1. Ni₂FeMn in Pmm2, -1.2% uniaxial strain along [100]: MEAM (force field) energy relative to the unstrained cell 1.132 meV/atom, uniaxial stress, positive in tension -2.672 GPa
2. ZrSnPb₂O₆ in P4/mmm: LDA (remark: doubtful: it includes the strain energy of another functional's geometry) energy of formation -2.3 eV/atom
3. SnGe2Si3N8 in Pm, +2.4% biaxial strain in the (010) plane: PBE energy relative to the unstrained cell 15.88 meV/atom, mean in-plane stress, positive in tension 8.544 GPa
4. orthorhombic potassium niobium oxide, -2.25% biaxial strain in the (100) plane, other dimensions held: PBEsol mean distance to the nearest neighbour 2.087 Å, shortest distance from O to its first shell of neighbours 1.907 Å, longest distance from O to its first shell of neighbours 1.983 Å